bare β-Si3N4 (0001) surface, C atom (bonded to 3 H and In; one of 2 alike) of intact adsorbed InMe3, θ = 0.67 nm⁻² by PBEsol ΔSCF on r2SCAN+rVV10 geometries (remark: its lab check passed, but had no case like this; the surface is metastable, as it has a lower form; partly dissociated, with a bond stretched by over 18%; at best metastable, as a reacted form is lower) -> BE(C 1s) relative to E_vac of the surface prior to adsorption (single-line experimental calibration) 289.51 eV
methylated amorphous SiO2 with 2.8 Si-CH3/nm² and 1.4 OH/nm² (model of SiOCH), reaction O-[C4H12NSi]* + Ru(dmpd)2 → O-Ru(dmpd)* + [C4H12NSi]dmpd (Ru(dmpd)2 = bis(2,4-dimethylpentadienyl)ruthenium) at a full inhibitor layer of bis(dimethylamino)dimethylsilane (bound by SiMe2(NMe2)2 + H* → SiC4H12N* + C2H7N; 0.7 per nm²), 1.45 nm² supercell, gas pressure 10 Pa by transition-state theory on r2SCAN+rVV10 (remark: not checked against measurements; from a constrained structure, not a true saddle; one patch of a glass that a learned potential made; the final products' energy is unknown; the slab may have a lower form; with estimated vibrations) -> log10(net TOF / s⁻¹) at 150 °C, without competing reactions -49.3, log10(net TOF / s⁻¹) at 250 °C, without competing reactions -40.0, log10(net TOF / s⁻¹) at 350 °C, without competing reactions -33.7
gas-phase dissociative electron attachment e⁻ + Sn(tBu)(NMe2)3 → Sn(tBu)(NMe2)2 + NMe2⁻ by r2SCAN-D4//ωB97X-D3(BJ) (remark: not checked against measurements) -> thermodynamic threshold energy at 0 K 1.62 eV
clean TiN(100), reaction Ru(tmm)(CO)3 → Ru(tmm)(CO)2* + CO* (Ru(tmm)(CO)3 = tricarbonyl(trimethylenemethane)ruthenium) at a full inhibitor layer of trichloro(propyl)silane (bound by Si(nPr)Cl3 → SiC3H7Cl2* + Cl*; 1.7 per nm²), 1.78 nm² supercell, gas pressure 10 Pa by transition-state theory on rev-vdW-DF2//r2SCAN+rVV10 (remark: not checked against measurements; from a constrained structure, not a true saddle; with estimated vibrations) -> Arrhenius activation energy of the surface reaction starting from the adsorbed state at 250 °C 1.58 eV, log10 of the surface reaction rate constant relative to the adsorbed state, k in s⁻¹, T = 250 °C -2.1, base-10 logarithm of the reverse rate coefficient in s⁻¹ at 250 °C 1.9, log10(r_fwd / s⁻¹) per site at 250 °C, reverse reaction neglected -8.6
InGaZnO4 (R3m) with Sb on 25% of the In sites (3.1×10²¹ cm⁻³), crystal with Ga and Zn in separate layers, periodic array of neutral dopants, at the undoped r2SCAN lattice, no spin-orbit coupling by LAK on r2SCAN geometries (remark: not checked against measurements) -> mean energy of the Sb p level in the conduction band (above the valence band edge) 5.67 eV, bottom of the Sb p level in the conduction band (above the valence band edge) 4.52 eV, top of the Sb p level in the conduction band (above the valence band edge) 6.59 eV, filling of the Sb p level in the conduction band 0.0 %, share on Sb of the Sb p level in the conduction band 36 %
gaseous MoCl5(NH2), name: amidopentachloromolybdenum by ωB97X-D3(BJ) -> net Hirshfeld charge on the Mo atom 0.73 e, per-atom Cl Hirshfeld charge -0.15 e, Hirshfeld charge of the amido ligand 0.03 e
*CH3C(CH2)OH → *CH2C(CH2)OH + *H over Ni(111) by harmonic transition-state theory on optB88-vdW//rev-vdW-DF2 (remark: the same calculation in rev-vdW-DF2 missed its lab check on barriers) -> log10 of the forward rate constant in s⁻¹ at 200 °C 5.9, log10 of the forward rate constant in s⁻¹ at 300 °C 7.1, log10 of the forward rate constant in s⁻¹ at 400 °C 8.0, log₁₀(k_−1/s⁻¹), reverse step, per site with θ = 1 for each reacting adsorbate, T = 300 °C 5.6, log10 of the reactive uptake coefficient per gas-surface collision at T = 300 °C -1.1
dissociative ionization of gaseous AlHF into AlH + F⁺ + 2 e⁻ by electron impact by PBE0-D3(BJ)//ωB97X-D3(BJ) (remark: not checked against measurements) -> thermodynamic threshold energy at 0 K 22.69 eV
bixbyite In2O3, substitutional zinc impurity at the indium site (Zn_In), charge +1, spin 1, on the In site with 6 O at a mean 2.19 Å, about C2 symmetry, nucleus: In with 6 O at 2.14 to 2.21 Å, 2.16 Å from the atom with the most spin, mean of 2 alike by PBEsol on HSE06 geometries (remark: a lower, rearranged state exists) -> quadrupolar coupling constant C_Q of ¹¹⁵In -83.1 MHz, Voronoi spin population of the atom -0.007 electrons
gaseous Co(CO)(NO)(CNMe), name: carbonyl(methyl isocyanide)(nitrosyl)cobalt by ωB97M-V//ωB97X-D3(BJ) (remark: spin-contaminated) -> cation relaxation energy (E_relaxed − E_neutral geometry) -0.42 eV, change in anion energy upon geometry optimization from the neutral structure -0.84 eV
electron-impact fragmentation of NCl2Br gas into the cation NClBr⁺ and the atomic anion Cl⁻ by r2SCAN-D4//ωB97X-D3(BJ) (remark: not checked against measurements) -> thermodynamic threshold energy at 0 K 7.60 eV
amorphous oxide with a metal composition of In:Ga:Zn = 1:1:2, In atom (with a share of the trapped electrons; neighbours O at 2.10, 2.21, 2.22 and 2.64 Å; nearest metal Zn at 2.60 Å; 1.75 Å from the defect) at an O vacancy holding one H (charge -1; as H on metal; the missing O was bonded to 2 Ga and 1 Zn; nearest metals In at 1.8 Å, Zn at 2.1 Å, Ga at 2.7 Å, In at 3.0 Å and Ga at 3.1 Å) by HSE06 on r2SCAN geometries (remark: such values missed their lab check, which had only other elements; a learned potential made the glass; it may ionize in a larger cell; metals trap two of the electrons, and in HSE06 such forms are almost never as stable as charge +1; the sign means little, as η is near 1) -> C_Q (e²qQ/h) of ¹¹⁵In -331 MHz, asymmetry η_Q of the quadrupole coupling tensor 0.93
the reaction P2* → 2 P* on Mo(321) by optB88-vdW//rev-vdW-DF2 (remark: not checked against measurements) -> reaction energy at infinite separation of the adsorbed species -1.49 eV
Si, substitutional nitrogen atom (N_Si), charge +1, defect conc. 1E20 cm-3, w/o free-carrier scattering by r2SCAN + T-matrix and Boltzmann transport (remark: this method missed its lab check on dopants that give free carriers) -> κ_lat at 300 K with the defects modeled as pure mass disorder 149 W/m·K, LTC at 300 K with the defect modelled solely by changes in interatomic force constants 125 W/m·K
reaction Ru(CO)2(N2)(g) + e⁻ → Ru(CO)2⁻(g) + N2⁺(g) + e⁻ by CCSD(T)//ωB97X-D3(BJ) (remark: not checked against measurements) -> thermodynamic threshold energy at 0 K 15.04 eV
Pd (space group Fm-3m), carbon interstitial (C_i), in equilibrium with CH4 and H2 at 1 bar each, compound phases excluded by RPBE on rescaled r2SCAN geometries (remark: the same calculation in r2SCAN missed its lab check on heats of solution; run without spin, though r2SCAN would give the crystal moments) -> log₁₀ solubility of C (C/host atomic ratio) at 100 °C -14.2, log₁₀ solubility of C (C/host atomic ratio) at 400 °C -5.5
S substituting for Cu at the metastable form of the coincidence interface of Al-terminated θ-CuAl2(001) with Ta-terminated WC-type TaN(0001), substituting for Cu 2.1 Å from the interface plane, one solute atom per 1.08 nm², matched at 3:15 surface cells, rotated by 15°, TaN strained by 0.1% and -3.7% by r²SCAN (remark: not checked against measurements; an idealized interface, with no sites tried inside the TaN; the clean interface may be only metastable) -> energy change on moving the solute from a substitutional site in bulk CuAl2 to the segregation site -1.19 eV
amorphous SiO2 layer on beta-Ga2O3(001), Si atom (bonded to 4 O at 1.59 to 1.65 Å; 5.0 Å into the amorphous SiO2 from the interface) in a stack by r2SCAN ΔSCF on HSE06 geometries (remark: atoms' shifts narrowly missed their lab check; one small model of the interface; the frozen core made Si's shifts 12% too large in test molecules) -> Si 2p core-level shift with respect to the mean binding energy in the a-SiO2 interior 0.13 eV
elementary step CH3CH2CH3* → CH3CH2CH2* + H* on the Si-terminated (210) surface of TiSi (cell with b < c < a) by rev-vdW-DF2 -> carbon-hydrogen distance in the activated complex (bond being broken) 1.68 Å, abs(ν_imag) at the TS, rigid slab 895 1/cm, total net Bader charge of the adsorbed species in the TS geometry -0.54 e, zero-point energy correction to the forward activation energy -0.16 eV
pair of neutral Cr and Ga atoms in vacuum, lowest state found, impact parameter b = 0, vs. E_cm by scalar-relativistic LDA (remark: not checked against measurements) -> distance of closest approach at 1 eV 1.829 Å, distance of closest approach at 3 eV 1.701 Å, distance of closest approach at 10 eV 1.479 Å, distance of closest approach at 30 eV 1.244 Å, distance of closest approach at 100 eV 0.983 Å, distance of closest approach at 300 eV 0.747 Å
ScNi2Si2 (space group I4/mmm), r2SCAN structure by r2SCAN + Boltzmann transport with a constant mean free path (remark: this method missed its lab check) -> ordinary low-field Hall coefficient R_H for B ∥ a at 295 K (negative for electrons) 1.04 ×10⁻¹⁰ m³/C, R_H (ordinary, B → 0, B ∥ c, T = 295 K, negative if electron-like) -0.159 ×10⁻¹⁰ m³/C, directionally averaged low-field Hall coefficient R_0 at T = 295 K 0.640 ×10⁻¹⁰ m³/C
CoSi (space group P213), freestanding 0.66 nm thick membrane with (100) surface orientation, made, 12 atomic layers, Co/Si termination on both surfaces, each cut 0.87 Å above the next Co/Si layer, ordered F adlayer on the top surface at 5.2 atoms/nm², T = 300 K, transport along the higher-conductance in-plane <100> direction by PBEsol on rescaled r2SCAN geometries (remark: not checked against measurements; functionals differ widely on its moments) -> ballistic conductance per unit width at E − E_F = -0.2 eV 2.02 G₀/nm, ballistic conductance per unit width at E − E_F = -0.1 eV 2.00 G₀/nm, ballistic conductance per unit width at E − E_F = +0.1 eV 3.69 G₀/nm, ballistic conductance per unit width at E − E_F = +0.2 eV 3.94 G₀/nm
amorphous In-Ga-Zn oxide (In:Ga:Zn = 4:1:1), O atom (neighbours Ga at 1.92 Å (which has 4 O), Ga at 1.96 Å (5 O), Zn at 1.99 Å (4 O), In at 2.27 Å (6 O)), defect-free, quenched sample 4, 1 eV broadening, energy scale calibrated to ZnO's measured peak by r2SCAN with a full core hole (remark: not checked against measurements; a learned potential made the glass) -> peak absorption cross section at the oxygen K edge (1st peak out of 2) 1.08 Mb, O K-edge XAS peak cross-section (peak 2 of 2) 1.21 Mb
NiSi2 (space group Fm-3m) by PBEsol + Boltzmann transport (remark: the same calculation in r2SCAN missed its lab check) -> electron mean free path λ at 295 K, from the ρλ product and the phonon-limited resistivity 11.9 nm, current-weighted average mean free path of electrons at 295 K 13.7 nm
gas-phase reaction Hf(OEt)4 → Hf(OEt)3 + OEt by a collision-limit estimate on ωB97M-V//PBE0-D3(BJ) (remark: not checked against measurements) -> log10 k_∞ (s⁻¹), upper bound, 200 °C -33.7, log10 k_∞ (s⁻¹), upper bound, 300 °C -24.2, log10 k_∞ (s⁻¹), upper bound, 400 °C -17.6
gaseous MoI5⁺, triplet, rearranged, cation of: molybdenum pentaiodide by ωB97X-D3(BJ) (remark: a ground state's spin is unsure) -> net Hirshfeld charge on the Mo atom 0.36 e, minimum Hirshfeld charge on a single I atom 0.07 e, max. Hirshfeld charge on one I atom 0.18 e, Hirshfeld spin on Mo 0.85, minimum Hirshfeld spin population on any I atom -0.01, highest I Hirshfeld spin population 0.47
Si–O bond scission in aqueous Si(OSiH3)2F-OSiH3, a molecular model of SiO2, by H2O with the aid of H3PO4, 3 extra explicit H2O, [etchant] = 1 M, associative pathway by ωB97M-V/SMD//B3LYP-D4 (remark: this method missed its lab check) -> largest free energy barrier at 25 °C measured from the reactants or any preceding minimum 67.0 kJ mol⁻¹, common logarithm of the transition-state theory (TST) rate per bond per second in 1 molar etchant at 25 °C 1.0, log_10 of the second-order transition-state theory rate constant per bond in M⁻¹ s⁻¹ (25 °C, dilute limit) 1.0
perovskite-type KNbO3, (001) epilayer with -3% biaxial strain, sp. gr. P4mm, pseudocubic a ≤ b by r2SCAN+rVV10 (remark: not checked against measurements; the cell is polar, so this may be a frozen ferroelectric's response) -> ionic contribution to the polarization based on formal charges 36.3 μC cm⁻²
the gas-phase reaction TiH(NEtMe)3 → Ti(NEtMe)2 + HNEtMe by r2SCAN-D4//PBE0-D3(BJ) (remark: not checked against measurements; the saddle lies below the separated products; the program warned about an electronic state; the products need a change of spin) -> enthalpy of activation, ΔH‡, at T = 298 K for one step 203.6 kJ mol⁻¹
pair of neutral Be and Ti atoms in vacuum, lowest electronic state found, classical scattering, repulsive part of the potential, vs. center-of-mass energy by scalar-relativistic r2SCAN (remark: not checked against measurements) -> diffusion cross-section Q⁽¹⁾ at E = 100 eV 1.76 Å², diffusion cross-section Q⁽¹⁾ at E = 300 eV 0.901 Å², diffusion cross-section Q⁽¹⁾ at E = 1000 eV 0.359 Å², diffusion cross-section Q⁽¹⁾ at E = 3000 eV 0.135 Å²
a 3-atom Al cluster on bare MgO(100), lowest flat-lying form by r2SCAN+rVV10 -> shortest intracluster Al–Al distance 2.65 Å, closest contact with a surface O atom 1.95 Å, sum of the Bader charges of the cluster atoms 0.35 e, μ_spin(cluster), Hirshfeld 0.7 μ_B, adhesion energy relative to the free cluster frozen in its supported geometry (positive = bound) 3.18 eV
fluorite CaF2, substitutional arsenic impurity at the fluorine site (As_F) by r2SCAN with HSE06 band edges (remark: a further charge may be stable) -> max. stable charge state q 4 e, lower end of the stable charge-state range -2 e